formula  symmetry  case  method  result
trigonal scandium uranium oxide (Sc$_2$UO$_6$)  P-31m  -  r2SCAN meta-GGA  electronic permittivity by r2SCAN 5.32
tetragonal ScTi$_2$Os$_3$ intermetallic  P4/mmm  -  r2SCAN meta-GGA  resistivity at 300 K of a square wire 8 nm wide in r2SCAN 15.6 μΩ cm
trigonal O$_2$SbY$_2$  P-3m1  -  r²SCAN+rVV10  net moment 0.0 μB per atom
Ca2Pd2Al  C2/c  -  r²SCAN, for the best-conducting or the mean polarisation  energy of the lowest plasmon for the best-conducting or the mean polarisation 9.02 eV
orthorhombic Pt$_3$Cd intermetallic  Cmmm  -  time-dependent r²SCAN  main peak of electron energy loss by TDDFT 32.5 eV
NaCdF3  R3c  -  HSE06 hybrid DFT  calculated least direct gap 5.59 eV
Nb3Sb2Se5  I-43m  -  a learned potential, on a structure that the potential relaxed and DFT didn't  volume by a learned potential, on a structure that it relaxed and DFT didn't 20.07 Å³ per atom; formation energy by a learned potential, on a structure that it relaxed and DFT didn't -0.732 eV per atom; energy above rivals by a learned potential, on a structure that it relaxed and DFT didn't 84 meV per atom
sulvanite-type Cu$_3$Se$_4$Ta  -  temperature: 600, doping: 20  r2SCAN meta-GGA  conductivity mass with 10²⁰ electrons per cm³ at 600 K 1.35 mₑ; complexity factor with 10²⁰ electrons per cm³ at 600 K 2.6; peak power factor with electrons at 600 K for 10 fs along the best axis 30.8 μW/(cm K²); conductivity mass with 10²⁰ holes per cm³ at 600 K 1.01 mₑ; complexity factor with 10²⁰ holes per cm³ at 600 K 3.0; peak power factor with holes at 600 K for 10 fs along the best axis 36.4 μW/(cm K²)
CaI2·H2O  Imm2  -  r²SCAN+rVV10  change of the mean refractive index with pressure 41.14 10⁻³ per GPa; largest stress-optic coefficient 49.16 per TPa; largest acousto-optic figure of merit for longitudinal sound 104.9 10⁻¹⁵ s³/kg
Rb2NaAlCl6  Fm-3m  -  DFT-LDA  reflectance at 58.4 nm by TDDFT 10.2 %; reflectance at 30.4 nm by TDDFT 0.43 %; depth of absorption at 58.4 nm by TDDFT 9.8 nm; depth of absorption at 30.4 nm by TDDFT 86.5 nm; depth of absorption at 30.4 nm over that at 58.4 nm 8.8
orthorhombic O$_5$SeTi  P2$_1$2$_1$2$_1$  -  r²SCAN+rVV10  highest vibration at Γ, without the longitudinal shift 1026 cm⁻¹; strongest Raman line between 700 and 1400 cm⁻¹ 951 cm⁻¹; scattering efficiency of the strongest Raman line between 700 and 1400 cm⁻¹ 314.7 10⁻⁹ per cm and steradian; scattering efficiency of all the Raman lines between 700 and 1400 cm⁻¹, longitudinal ones aside 1273.7 10⁻⁹ per cm and steradian; share of the strongest Raman line between 700 and 1400 cm⁻¹ in the spectrum's area 11 %
ZrNiP  Pnma  -  DFT (PBEsol)  volume 14 Å³ per atom